Task: estimate the RPBE+D3 result for ordered Ga0.5Al0.5N (P3m1, no. 156) (50% unlike-species pairs, P3m1 ordering) (remark: doubtful: it includes the strain energy of another functional's geometry).
Answer: energy relative to the P3m1 ordering with 25% unlike pairs 0.158 meV/atom